Computed values

compound, space group, system, functional, result
ZrNb5, P-3m1, compare: elements, DFT (LDA), volume in the local-density approximation 17.72 Å^3/atom; LDA-calculated formation enthalpy ΔHf at 0 K 0.049 eV/atom
CsHf3Bi5, P6/mmm, -, DFT-r2SCAN, magnetic moment per atom 0.00 Bohr magnetons per atom
K2AuAsS4, P2_1/m, (20-1) slab, r2SCAN+rVV10, surface energy σ 0.29 J/m2
LuAgMgTe3, P3m1, -, DFT-r2SCAN, formation enthalpy -0.97 eV/atom
ZnSc2S4, Fd-3m, (310) surface, DFT-r2SCAN, surface energy σ 0.78 J/m2
barium silicide, I4_1/amd, spin-orbit: if heavy, DFT-r2SCAN, "logarithmic moment ω_log of the Eliashberg spectral function at the r2SCAN level, after any spin-orbit correction 15.8 meV; r2SCAN London penetration depth λL in the clean limit, including any SOC correction 84 nm; clean-limit coherence length (r2SCAN, with any SOC correction) 531 nm; λ⟨ω²⟩ (r2SCAN, with any SOC correction) 227 meV²"
Ni5O8, C2/m, -, "r2SCAN+U with the gap of HSE06, with independent particles", optical constant k of the film at 365 nm 1.69; thin-film refractive index (n) at λ = 365 nm 3.62
PbInSeI, R3m, temperature: 300, "Boltzmann equation in PET-MAD, on a structure that the potential relaxed and DFT didn't", "fractional contribution of the wave-like channel to κph at room temperature from the BTE using a machine-learning potential (MLP) 17.00 %; fractional four-phonon scattering rate Γ4/Γ_tot of heat-carrying phonons at room temperature from the Boltzmann transport equation (BTE) using an ML interatomic potential 12.0 %; Λ at κ_cum/κL = 0.5 (MLP-based phonon BTE, 300 K) 8.3 nm; κL along a at room temperature (MLIP, BTE) 0.76 W m⁻¹ K⁻¹; phononic thermal conductivity κph parallel to the crystallographic b axis at room temperature from the BTE with a machine learning potential (MLP) 0.76 W m⁻¹ K⁻¹; lattice thermal conductivity κL in the c direction at room temperature from the phonon BTE with a machine learning interatomic potential 0.61 W m⁻¹ K⁻¹"
CsNdNi4Ge4, P4/mmm, -, DFT-r2SCAN, crystallographic density Dx 6.56 g/cm^3; density of states at the Fermi energy 0.647 per eV per atom
chromium(III) vanadate, Cmmm, -, DFT-r2SCAN, crystallographic density Dx 4.82 g/cm^3; E_hull (compound itself excluded from the hull) 69 meV atom⁻¹; cohesive energy (E_coh) 5.68 eV/atom; density of states at the Fermi energy 0.33 per eV per atom
MgZn4O5, I-4, -, "r2SCAN, without spin-orbit coupling, over all directions", electron band mass 0.25 m_0
Y3GeS2, P3_112, -, DFT-r2SCAN, bulk elastic modulus 85 GPa
Ca4Sc3N5, R-3m, -, "phonons alone in PBEsol, at 300 K", 300 K mean free path of conduction electrons 77.3 nm
ScBi, P63/mmc, -, DFT-r2SCAN, mean atomic volume 27.7 Å^3/atom
Cu3BN, P-3m1, -, DFT-r2SCAN, formation enthalpy -0.50 eV/atom
ScWB3, Cmcm, -, DFT-r2SCAN, magnetic moment per atom 0.00 Bohr magnetons per atom
La2MgZrS6, P2_1/c, -, DFT-HSE06, calculated energy band gap 2.49 eV
Ba2YAlO5, P2_1/c, -, DFT-r2SCAN, formation enthalpy -3.36 eV/atom
Al4GeC4, P6_3mc, -, DFT-r2SCAN, formation enthalpy 0.06 eV/atom
SnBi2Sb2, P-3m1, -, DFT-r2SCAN, mean atomic volume 33.1 Å^3/atom
Be5Sb2SiTe4, P-4m2, -, DFT-HSE06, calculated minimum direct band gap 1.72 eV
Ba4Ni3H12, Im-3m, "wavelength: 555, thickness: 200", DFT-PBEsol, minimum ħω_p over polarizations 2.49 eV; second-highest principal plasma energy divided by the highest 1; photon-energy span of the optically clear window above the lowest-lying plasmon mode 0.18 eV; reflectance R at λ = 555 nm 20 %; plasmonic quality factor −ε1/ε2 at 555 nm 0.00; CIE L* 52
ScTiCN, P4/mmm, -, DFT-r2SCAN, shear modulus G 182 GPa; Young's modulus of elasticity 434 GPa
cadmium diarsenide, Pna2_1, "temperature: 300, bands: hse06, carriers: holes, doping: 19", phonons at Γ and the response to a field (r2SCAN+rVV10), AMSET input static dielectric constant ε0 12.4; ħω_po 16 meV
Ag2Cu9AuO6, P-3m1, -, r2SCAN+U, crystallographic density Dx 7.08 g/cm^3; E_hull (compound itself excluded from the hull) 94 meV atom⁻¹
Ra2LuNbO6, Fm-3m, -, PBE0, formation enthalpy -3.16 eV/atom
CaTi2SnO6, P2_1/m, -, DFT-r2SCAN, crystallographic density Dx 5.01 g/cm^3; E_hull (compound itself excluded from the hull) 112 meV atom⁻¹; cohesive energy (E_coh) 6.07 eV/atom
hafnium carbodiimide, Fddd, -, DFT-HSE06, calculated minimum direct band gap 3.86 eV
Ba3SrGa4Al2O12Te, Cm, temperature: 300, "Boltzmann equation in PET-MAD, on a structure that the potential relaxed and DFT didn't", "fractional contribution of the wave-like channel to κph at room temperature from the BTE using a machine-learning potential (MLP) 30.01 %; fractional four-phonon scattering rate Γ4/Γ_tot of heat-carrying phonons at room temperature from the Boltzmann transport equation (BTE) using an ML interatomic potential 13.7 %; Λ at κ_cum/κL = 0.5 (MLP-based phonon BTE, 300 K) 8.9 nm; κL along a at room temperature (MLIP, BTE) 1.20 W m⁻¹ K⁻¹; phononic thermal conductivity κph parallel to the crystallographic b axis at room temperature from the BTE with a machine learning potential (MLP) 1.00 W m⁻¹ K⁻¹; lattice thermal conductivity κL in the c direction at room temperature from the phonon BTE with a machine learning interatomic potential 1.01 W m⁻¹ K⁻¹"
ZnIn3N4, P-43m, (111) slab, r2SCAN+rVV10, surface energy σ 1.75 J/m2
NaNb3O5F6, P6_322, (10-11) slab, DFT-r2SCAN, surface energy σ 0.50 J/m2
Ca2Ge3O8, R-3m, -, DFT-HSE06, calculated energy band gap 4.58 eV